Calculated properties

Formula, Case, Method, Remark, Isotropic ¹⁷O hyperfine coupling a [MHz], Axial ¹⁷O hyperfine coupling b (A∥ = a + 2b) [MHz]
beta-gallium(III) oxide, "Hf–Ca complex (HfGa–CaGa), charge +1, spin 1/2, on the Ga site with 6 O at a mean 2.00 Å and the Ga site with 6 O at a mean 2.00 Å, about C1 symmetry, nucleus: O with 3 Ga at 1.84 to 1.97 Å, 2.77 Å from the atom with the most spin", r2SCAN on HSE06 geometries, in a test radical the isotropic part was over 25% off the all-electron value, -20.4, -17.7